- zinc-blende InAs in F-43m, P on As's site, with the pure elements as reservoirs: hybrid DFT (HSE06) (remark: not checked against measurements) formation energy (E_F = E_g/2) 0.04 eV, ground-state defect charge for E_F − E_V = E_g/2 0.00 e, E_form at the VBM (q = 0) 0.04 eV
- triclinic ordered Hf0.5Zr0.5O2 in #2, Bi on the Zr site (Bi_Zr), an ordered alloy, with the pure elements as reservoirs: hybrid DFT (HSE06) (remark: a hybrid suits this metal reservoir poorly; not checked against measurements) formation energy (E_F = E_g/2) 8.38 eV, ground-state defect charge for E_F − E_V = E_g/2 -1 e, E_form at the VBM (q = +1) 7.06 eV, E_form at the VBM (q = -1) 11.10 eV
- zinc-blende ZnSe, S on the Se site (S_Se), with the pure elements as reservoirs: r2SCAN with HSE06 band edges (remark: not checked against measurements) formation energy (E_F = E_g/2) -0.20 eV, ground-state defect charge for E_F − E_V = E_g/2 0.00 e
- greenockite (cadmium sulfide), Zn on the Cd site (Zn_Cd), with the pure elements as reservoirs: rev-vdW-DF2 with HSE06 band edges (remark: not checked against measurements) formation energy (E_F = E_g/2) -0.38 eV, ground-state defect charge for E_F − E_V = E_g/2 0.00 e
- 2H-WSe2 in P63/mmc, interstitial H, with the pure elements as reservoirs: r2SCAN+rVV10 with HSE06 band edges (remark: not checked against measurements) formation energy (E_F = E_g/2) 0.95 eV, ground-state defect charge for E_F − E_V = E_g/2 1 e
- 2H-WS2 in P63/mmc, interstitial Mn, with the pure elements as reservoirs: rev-vdW-DF2 with HSE06 band edges (remark: a lower state may be missing; not checked against measurements) formation energy (E_F = E_g/2) 2.21 eV, ground-state defect charge for E_F − E_V = E_g/2 1 e
- C-type yttrium oxide, Ba on the Y site (Ba_Y), on the 8a site with 6 O neighbours at a mean 2.28 Å, with the pure elements as reservoirs: rev-vdW-DF2 with HSE06 band edges (remark: not converged with the cell's size; not checked against measurements) formation energy (E_F = E_g/2) 3.69 eV, ground-state defect charge for E_F − E_V = E_g/2 -1 e
- monoclinic Al7BN8 in #8, C interstitial (C_i), an ordered alloy, with the pure elements as reservoirs: rev-vdW-DF2 with HSE06 band edges (remark: a lower state may be missing; not checked against measurements) formation energy (E_F = E_g/2) 4.11 eV, ground-state defect charge for E_F − E_V = E_g/2 0.00 e
- 3R-MoS2 in R3m, interstitial H, with the pure elements as reservoirs: hybrid DFT (HSE06) (remark: a lower state may be missing; not checked against measurements) formation energy (E_F = E_g/2) 1.36 eV, ground-state defect charge for E_F − E_V = E_g/2 1 e, E_form at the VBM (q = +1) 0.69 eV, E_form at the VBM (q = 0) 1.62 eV, E_form at the VBM (q = -1) 2.74 eV
- cristobalite-like GeSe2 in I-42d, Si on Se's site, with the pure elements as reservoirs: r2SCAN+rVV10 with HSE06 band edges (remark: not checked against measurements) formation energy (E_F = E_g/2) 2.33 eV, ground-state defect charge for E_F − E_V = E_g/2 0.00 e
- 4H-silicon carbide, Ca on the Si site (Ca_Si), on the 2a site with 4 C neighbours at a mean 1.88 Å, with the pure elements as reservoirs: r2SCAN with HSE06 band edges (remark: not converged with the cell's size; not checked against measurements) formation energy (E_F = E_g/2) 5.48 eV, ground-state defect charge for E_F − E_V = E_g/2 -1 e
- anatase TiO2 in I41/amd, Sr on Ti's site, with the pure elements as reservoirs: r2SCAN with HSE06 band edges (remark: not converged with the cell's size; not checked against measurements) formation energy (E_F = E_g/2) 6.39 eV, ground-state defect charge for E_F − E_V = E_g/2 -2 e
- monoclinic ordered In0.125Al0.875N in #8, Cl interstitial (Cl_i), an ordered alloy, with the pure elements as reservoirs: hybrid DFT (HSE06) (remark: a lower state may be missing; not converged with the cell's size; not checked against measurements) formation energy (E_F = E_g/2) 5.20 eV, ground-state defect charge for E_F − E_V = E_g/2 1 e, E_form at the VBM (q = +1) 2.93 eV, E_form at the VBM (q = 0) 5.98 eV, E_form at the VBM (q = -1) 9.12 eV
- monoclinic ordered Ga0.125Al0.875N in #8, Fe interstitial (Fe_i), an ordered alloy, with the pure elements as reservoirs: r2SCAN with HSE06 band edges (remark: a lower state may be missing; not checked against measurements) formation energy (E_F = E_g/2) 5.77 eV, ground-state defect charge for E_F − E_V = E_g/2 1 e
- β-silicon nitride in #176, P interstitial (P_i), with the pure elements as reservoirs: hybrid DFT (HSE06) (remark: a lower state may be missing; not checked against measurements) formation energy (E_F = E_g/2) 5.95 eV, ground-state defect charge for E_F − E_V = E_g/2 0.00 e, E_form at the VBM (q = +2) 1.97 eV, E_form at the VBM (q = +1) 3.57 eV, E_form at the VBM (q = 0) 5.95 eV, E_form at the VBM (q = -1) 9.01 eV
- γ-indium monoselenide, Ru interstitial (Ru_i), with the pure elements as reservoirs: r2SCAN+rVV10 with HSE06 band edges (remark: a lower state may be missing; not checked against measurements) formation energy (E_F = E_g/2) 1.93 eV, ground-state defect charge for E_F − E_V = E_g/2 0.00 e
- alpha-quartz SiO2 in P3221, Sn on Si's site, with the pure elements as reservoirs: r2SCAN with HSE06 band edges (remark: not converged with the cell's size; not checked against measurements) formation energy (E_F = E_g/2) 5.07 eV, ground-state defect charge for E_F − E_V = E_g/2 0.00 e
- corundum-type gallium oxide, W on the Ga site (W_Ga), with the pure elements as reservoirs: hybrid DFT (HSE06) (remark: a hybrid suits this metal reservoir poorly; not checked against measurements) formation energy (E_F = E_g/2) -0.54 eV, ground-state defect charge for E_F − E_V = E_g/2 3 e, E_form at the VBM (q = +3) -7.50 eV, E_form at the VBM (q = +2) -4.70 eV, E_form at the VBM (q = +1) -1.30 eV, E_form at the VBM (q = 0) 2.90 eV
- As2Se3 in C2/m, P on Se's site, on the 4i site with 3 As neighbours at a mean 2.64 Å, with the pure elements as reservoirs: rev-vdW-DF2 with HSE06 band edges (remark: not checked against measurements) formation energy (E_F = E_g/2) 0.87 eV, ground-state defect charge for E_F − E_V = E_g/2 -1 e
- rhombohedral indium gallium zinc oxide in #160, Zr on the In site (Zr_In), with the pure elements as reservoirs: r2SCAN with HSE06 band edges (remark: not checked against measurements) formation energy (E_F = E_g/2) -5.83 eV, ground-state defect charge for E_F − E_V = E_g/2 1 e
- wurtzite zinc oxide, Sn on the Zn site (Sn_Zn), with the pure elements as reservoirs: hybrid DFT (HSE06) (remark: not checked against measurements) formation energy (E_F = E_g/2) -0.10 eV, ground-state defect charge for E_F − E_V = E_g/2 2 e, E_form at the VBM (q = +2) -2.64 eV, E_form at the VBM (q = +1) -0.35 eV
- monoclinic zirconia, Co interstitial (Co_i), with the pure elements as reservoirs: hybrid DFT (HSE06) (remark: a lower state may be missing; a hybrid suits this metal reservoir poorly; not checked against measurements) formation energy (E_F = E_g/2) 0.76 eV, ground-state defect charge for E_F − E_V = E_g/2 2 e, E_form at the VBM (q = +3) -5.76 eV, E_form at the VBM (q = +2) -4.50 eV, E_form at the VBM (q = +1) -1.40 eV, E_form at the VBM (q = 0) 3.02 eV
- GeAsSe in Pnna, interstitial Cu, with the pure elements as reservoirs: rev-vdW-DF2 with HSE06 band edges (remark: a lower state may be missing; not checked against measurements) formation energy (E_F = E_g/2) 0.27 eV, ground-state defect charge for E_F − E_V = E_g/2 1 e
- ScAl7N8 in Cm, In on Al's site, an ordered alloy, on the 2a site with 4 N neighbours at a mean 1.91 Å, with the pure elements as reservoirs: hybrid DFT (HSE06) (remark: not checked against measurements) formation energy (E_F = E_g/2) 3.39 eV, ground-state defect charge for E_F − E_V = E_g/2 0.00 e, E_form at the VBM (q = 0) 3.39 eV, E_form at the VBM (q = -1) 8.56 eV, E_form at the VBM (q = -2) 13.75 eV
- rutile SnO2 in P42/mnm, interstitial N, with the pure elements as reservoirs: r2SCAN with HSE06 band edges (remark: a lower state may be missing; not checked against measurements) formation energy (E_F = E_g/2) 4.90 eV, ground-state defect charge for E_F − E_V = E_g/2 2 e
- orthorhombic antimony selenide in #62, Na on the Sb site (Na_Sb), on the 4c site with 6 Se neighbours at a mean 2.95 Å, with the pure elements as reservoirs: rev-vdW-DF2 with HSE06 band edges (remark: not checked against measurements) formation energy (E_F = E_g/2) -1.06 eV, ground-state defect charge for E_F − E_V = E_g/2 -2 e
- cubic dysprosium oxide, Cl interstitial (Cl_i), with the pure elements as reservoirs: hybrid DFT (HSE06) (remark: a lower state may be missing; the guest may have taken a host atom's site; the guest's 4f shell is frozen; not checked against measurements) formation energy (E_F = E_g/2) 2.05 eV, ground-state defect charge for E_F − E_V = E_g/2 -1 e, E_form at the VBM (q = 0) 3.28 eV, E_form at the VBM (q = -1) 4.79 eV
- Zn2SnO4 in P4122, P on Zn's site, on the 4c site with 4 O neighbours at a mean 1.99 Å, with the pure elements as reservoirs: r2SCAN with HSE06 band edges (remark: an unsure finite-size correction; not checked against measurements) formation energy (E_F = E_g/2) -2.50 eV, ground-state defect charge for E_F − E_V = E_g/2 3 e
- 2H-aluminum nitride, Ni interstitial (Ni_i), with the pure elements as reservoirs: hybrid DFT (HSE06) (remark: a lower state may be missing; a hybrid suits this metal reservoir poorly; not checked against measurements) formation energy (E_F = E_g/2) 4.64 eV, ground-state defect charge for E_F − E_V = E_g/2 1 e, E_form at the VBM (q = +2) -0.03 eV, E_form at the VBM (q = +1) 1.84 eV, E_form at the VBM (q = 0) 4.88 eV, E_form at the VBM (q = -2) 15.95 eV
- monoclinic HfO2 in P21/c, N on O's site, on the 4e site with 3 Hf + 1 O neighbours at a mean 2.19 Å, with the pure elements as reservoirs: rev-vdW-DF2 with HSE06 band edges (remark: not checked against measurements) formation energy (E_F = E_g/2) 4.70 eV, ground-state defect charge for E_F − E_V = E_g/2 -1 e
- magnesium aluminate spinel in #227, As on the Mg site (As_Mg), with the pure elements as reservoirs: hybrid DFT (HSE06) (remark: not checked against measurements) formation energy (E_F = E_g/2) 6.75 eV, ground-state defect charge for E_F − E_V = E_g/2 1 e, E_form at the VBM (q = +3) -2.74 eV, E_form at the VBM (q = +1) 3.16 eV, E_form at the VBM (q = 0) 7.80 eV, E_form at the VBM (q = -1) 13.38 eV
- tetragonal tin monoxide, In on the Sn site (In_Sn), with the pure elements as reservoirs: rev-vdW-DF2 with HSE06 band edges (remark: an unsure finite-size correction; not checked against measurements) formation energy (E_F = E_g/2) 0.29 eV, ground-state defect charge for E_F − E_V = E_g/2 -1 e